Task: estimate the rev-vdW-DF2 result for MoO2Br2 on Mo(321) with 12.6 preadsorbed NH per nm² (periodic surface cell of 1.11 square nanometres) (remark: it may split as it lands; a ligand has nearly left the adsorbed molecule).
Answer: nearest-neighbor distance from adsorbate Mo to surface Mo 2.75 Å, shortest Br–Mo bond length between adsorbate and surface 2.62 Å, longest Mo–Br bond in the adsorbed species 3.10 Å and longest Mo–O bond in the adsorbed species 1.76 Å